First-principles data

- hexagonal Ba3MgTiWO9 (space group No. 186): r²SCAN shear modulus μ 65 GPa, Young's modulus 164 GPa